Computed values

## N2O on the (110) surface of molybdenum precovered with 1.8 CH2CHCHCH2 species per nm², slab cell with a surface area of 1.12 nm²
r2SCAN+rVV10//rev-vdW-DF2 results
remark: the same calculation in rev-vdW-DF2 missed its lab check on clean surfaces; the layer rearranges into a higher form than its reference, and a lower one may exist; an adsorbed state may be short-lived; it may split as it lands; the layer has a lower arrangement that the search missed
ΔE_ads (negative for stable adsorption): -3.08 eV

## NiCl2 on Si-terminated NiSi2(111) with 8.7 Cl atoms per nm² preadsorbed, slab cell with a surface area of 1.15 nm²
optB88-vdW//rev-vdW-DF2 results
remark: the same calculation in rev-vdW-DF2 missed its lab check on clean surfaces; the surface itself rearranges
ΔE_ads (negative for stable adsorption): -0.82 eV